Simulation summary

In3HfSc2 (space group P4/mmm, no. 123)
functional: PET-OMAD-S (machine-learned potential)
lowest optical phonon at the zone centre (negative if imaginary): 61.90 cm⁻¹

PbGe8Si3 (space group P3m1), at 1 GPa
functional: MS2
volume: 23 Å³ per atom

Sn4AuPt (space group P4/mmm, no. 123)
functional: GAM
density of states within about 0.2 eV of the Fermi level: 0.439 states/eV per atom

AlAgPdHf (space group F-43m, no. 216)
functional: HISS+SOC
volume: 17 Å³ per atom

TlGa2Al3As6 (space group P3m1)
functional: HSE06
volume: 24 Å³ per atom

PbSnO3 (lead metastannate) (space group R-3, no. 148)
functional: r2SCAN
lowest optical phonon at the zone centre (negative if imaginary): 85.97 cm⁻¹
mean lattice thermal conductivity at 300 K: 9.721 W/(m K)
lattice thermal conductivity across the c axis at 300 K: 14.01 W/(m K)
mean lattice thermal conductivity at 300 K with a single isotope of each element: 9.788 W/(m K)

RuNi2Zn3 (space group P4/mmm)
functional: r2SCAN
density: 9.432 g/cm³
mean distance to the nearest neighbour: 2.491 Å
lattice constant a: 2.898 Å
lattice constant c: 8.692 Å
mean distance from the Zn site to its 14 nearest neighbours: 2.676 Å

Sn2Bi2STe4 (space group R3m)
functional: HSE06
calculated band gap: 0.6 eV